Computed values

Task: estimate the ωB97M-V/SMD//B3LYP-D4 result for the fourth transition state in the aqueous cleavage of the B-N bond of B(NH2)2-NHB(NH2)2 (a cluster model of boron nitride) by acid hydrolysis with H3O⁺ (3 further explicit waters, etchant at 1 mol/L, associative path; at this point: H transfer).
Answer: B-N Wiberg bond order (bond to the leaving group) 0.75, central B atomic charge (IAO) 0.83 e and intrinsic atomic orbital (IAO) charge of the departing nitrogen -0.78 e